Simulation summary

An ordered monolayer of the amine C4H11N (R-NH2 → RNH2*, R = butyl) on bare Cu(100) substrate (4.51 × 10¹⁴ molecules/cm², 2 per cell) was studied in optB88-vdW on rev-vdW-DF2 geometries (remark: this kind of calculation missed its lab check; such changes were mostly too negative; noisy by about 0.05 eV; not every molecule is bonded to the surface), where its WF shift vs. uncoated substrate equals -1.76 eV.